formula, system, functional, remark, shortest bond length between an C atom of the adsorbate and an Pt atom of the surface [angstrom]
Mo(CO)₆ adsorbed on the clean Pt(111) surface, 0.94 intact molecules per nm², vdW-DF2, "at best metastable, as a reacted form is lower in r2SCAN+rVV10", 2.00